r2SCAN gives LaZn3As3 in Pnma an electric field gradient V_zz at La of 6.57 ×10²¹ V/m², a lanthanum electric field gradient (EFG) asymmetry parameter of 0.77, a magnitude of e²qQ/h at the La site of 32.7 MHz and a highest La NQR frequency of 6.57 MHz.

r²SCAN+rVV10 shifted to the HSE06 gap gives RbSbOSe in Cc, No. 9 a zero-frequency electronic refractive index of 2.19, an ion-clamped dielectric constant of 4.77, a n(589 nm) of 2.34, a double refraction at long wavelengths of 0.230, a birefringence Δn at 589 nm of 0.326 and a constringence of 8.7.

r²SCAN+U gives Co2O5P in C2/c, No. 15 an electron density-of-states effective mass of 9.4 m_e, a conduction-band effective DOS at 300 K of 7.3e+20 cm^-3, an energy separation to the next conduction band of the same spin of 0.05 eV, a hole effective mass of 2.2 m_e, a valence-band density-of-states effective mass of 3.8 m_e and a 300 K effective density of valence-band states N_V of 1.9e+20 cm^-3.

r²SCAN+U predicts that Ni2Ti3VP6O24 in P1, No. 1 has a calculated band gap E_g of 0.7 eV.

r2SCAN gives Zn4Pt2Ba3 in C2/m, No. 12 an interband part of Im ε(ω) at a photon energy of 0.5 eV of 67, an interband part of Im ε(ω) at a photon energy of 0.75 eV of 39, an interband part of Im ε(ω) at a photon energy of 1 eV of 26, an interband part of Im ε(ω) at a photon energy of 1.25 eV of 24, an interband part of Im ε(ω) at a photon energy of 1.5 eV of 19 and an interband part of Im ε(ω) at a photon energy of 2 eV of 11.

r2SCAN gives Pt3Ag2 in P-3m1 a Drude plasma energy ħΩ_p of 6.84 eV, a square root of the mean-square Fermi velocity of 6.35 ×10⁵ m/s, a resistivity–mean free path product (ρλ) of 7.75 ×10⁻¹⁶ Ω m², a lowest Drude plasma frequency of 4.16 eV, a maximum plasma frequency of 7.85 eV and a resistivity scaling figure of merit ρλ for the best axis of 6.12 ×10⁻¹⁶ Ω m².

r²SCAN+rVV10 predicts that IrLa5S4 in I4/m, No. 87 has a C16 of 7.7 GPa.

r²SCAN+U shifted to the HSE06 gap predicts that CrScAc2O6 in P21/c, No. 14 has a zero-frequency electronic refractive index of 2.09, an ion-clamped dielectric constant of 4.36, a n(589 nm) of 2.13, a double refraction at long wavelengths of 0.019, a birefringence Δn at 589 nm of 0.020 and a constringence of 42.